Computed values

Q: What does r2SCAN+rVV10 give for the etch step (*Ge)2(*GeH)Ge(OH) + H2O(g) → (*Ge)2Ge(OH)2 + *GeH2 (H2O breaking the Ge-Ge dimer bond) on dimerized Ge(100)-(2×1) with one OH at the same end of every dimer in the row and one H at the opposite end (at the Ge (initially O 1.80 Å, Ge 2.44/2.45/2.51 Å) where the 2.51 Å bond breaks, 1.28 nm² cell area) (remark: its k-points omit Γ, so the gap may be too wide)?
A: The highest occupied level of the slab (before the step, relative to vacuum) is -5.08 eV and the lowest unoccupied level of the slab (before the step, relative to vacuum) is -3.68 eV.